PBEsol predicts that the (102) surface of HfTi3N2 (Amm2) has a surface energy of 2.5 J/m².